Simulation summary

* rutile TiO2 (P42/mnm), -1% uniaxial strain along [001]: GW (G0W0@PBE) calculated smallest direct gap 3.187 eV [measured: unstrained TiO2 (rutile, P42/mnm): smallest direct gap 3.2 eV]
* NaBiZr2O6 (P4mm): DFT-PBEsol heat of formation -2.64 eV/atom
* Si4Ge3C (P-43m), +3% biaxial (001) strain at constant perpendicular cell length: PET-MAD-S 1.6 (machine-learned potential) strain energy Es 22.30 meV per atom, mean in-plane stress σ∥ (positive = tensile) 6.209 GPa
* Li2Cu2SnS4 (I-42m): PET-OMat-S (machine-learned potential) single-crystal elastic constant C44 19.92 GPa
* ordered CsCl0.5Br0.5 (C2/m), under biaxial strain of -0.8% in the (001) plane: DFT-PBE longest Br–neighbour distance in the first coordination sphere 3.670 angstrom, εzz (z normal to the (001) plane) 0.655 %
* ZrPtS4 (P2/m), +3% uniaxial strain along [001]: MACE-MPA-0+D3(BJ) (machine-learned potential) strain energy Es 3.914 meV per atom, uniaxial tensile stress (negative in compression) 1.974 GPa
* La2O2Bi2Se3S, sheet: DFT-PBE (remark: doubtful) electron affinity (EA) 4.36 eV
* AuSbO2 (P3m1): DFT-PBEsol heat of formation -0.39 eV/atom